When diffusion of the pair of substitutional As and a vacancy on Si sites along the Σ3 (112)[1-10] symmetric tilt grain boundary in diamond-cubic Si (charge 0) is calculated with DD-PBE0 (remark: not checked against measurements), the segregation energy relative to the same defect in bulk Si (negative = favorable) is -0.76 eV.